Simulation summary

amorphous HfO2 surface at a coverage of 6.7 OH per nm², Cl atom (bonded to Si; accepting an H bond from O) of intact adsorbed SiMeCl3, coverage 0.84 per nm² | r²SCAN+rVV10 (remark: one small patch, and a learned potential made the glass; at best metastable, as a reacted form is lower; a bond of the surface opens) | r(Cl-Si): 2.11 Å | H···A contact length of the accepted hydrogen bond (D = O): 2.20 Å | height h above the top non-H atom of the adsorbate-free slab: 0.6 Å
bare Pd(111), Cl atom (in Cl3Si; bonded to Si; one of 2 alike) of reacted SiHCl3 (split into Cl3Si (on Pd) and H (on Pd)), coverage 0.95 per nm² | r²SCAN+rVV10 (remark: other products may be lower) | r(Cl-Si): 2.10 Å | height h above the top non-H atom of the adsorbate-free slab: 3.0 Å
hydroxylated (-111) surface of monoclinic ZrO2 with 4.5 bridging OH groups per nm², Cl atom (bonded to Si, and to Zr of the surface; accepting an H bond from O) of intact adsorbed Si(nPr)Cl3, coverage 0.75 per nm² | r²SCAN+rVV10 (remark: partly dissociated, with a bond stretched by over 18%; at best metastable, as a reacted form is lower; a bond of the surface opens) | r(Cl-Si): 2.24 Å | Cl–Zr bond length to the surface: 2.96 Å | H···A contact length of the accepted hydrogen bond (D = O): 2.56 Å | height h above the top non-H atom of the adsorbate-free slab: 1.2 Å
bare Si(111), with adatoms and rest atoms (2×2), Cl atom (bonded to Si of the surface) of reacted SiCl4 (split into Cl3Si (on Si) and Cl (on Si)), coverage 0.65 per nm² | r²SCAN+rVV10 (remark: the real surface's full reconstruction is left out; other products may be lower) | Cl–Si bond length to the surface: 2.07 Å | height h above the top non-H atom of the adsorbate-free slab: 2.3 Å
4H-SiC in P63mc, Cl on C's site next to Sc on Si's site, 4H polytype, charge -1, C1 symmetry | r2SCAN | d_min(Cl–Si) at the defect: 2.151 Å | net μ_spin: 1 μ_B